| Formula | Case | Method | Result |
|---|---|---|---|
| monoclinic HfO₂(-111), initially bare, with 1.5 HF per nm² added | recoil ejection of F from the surface, outward normal impulse on the fluorine atom, bound to 1 surface hafnium atom and recessed 0.07 Å from the highest atom, recoil energy 8.014 eV, one trajectory in a 1.31 nm² cell at 0 K | r²SCAN molecular dynamics | restoring force on the fluorine atom at t = 6.14 fs 2.94 eV/Å; restoring force on the fluorine atom at t = 12.94 fs 2.34 eV/Å; restoring force on the fluorine atom at t = 19.26 fs 1.78 eV/Å; restoring force on the fluorine atom at t = 27.61 fs 1.19 eV/Å; restoring force on the fluorine atom at t = 36.56 fs 0.82 eV/Å; restoring force on the fluorine atom at t = 45.56 fs 0.59 eV/Å |
| rearranged form of fluorinated β-Ga2O3(010), with terminal F and bridging F | recoil ejection of F from the surface, outermost F held by 1 F-Ga bond to the surface, knocked at 25° to the outward normal with a random open azimuth, 6.078 eV recoil, single trajectory, 1.37 nm² slab cell, 0 K | r²SCAN molecular dynamics | restoring force on the fluorine atom at t = 8.54 fs 4.06 eV/Å; restoring force on the fluorine atom at t = 17.94 fs 2.91 eV/Å; restoring force on the fluorine atom at t = 35.38 fs 1.00 eV/Å; restoring force on the fluorine atom at t = 58.34 fs 0.32 eV/Å |